Simulation summary

SiC [P6_3/mmc], (10-10) slab, 9.9 Å slab by DFT-PBE → density of electronic states g(E) within roughly 0.2 eV on either side of the Fermi level 0.415 states/eV per atom
V5S4 [I4/m], (110) surface, 6.3 Å film by DFT-PBEsol → density of electronic states g(E) within roughly 0.2 eV on either side of the Fermi level 1.025 states/eV per atom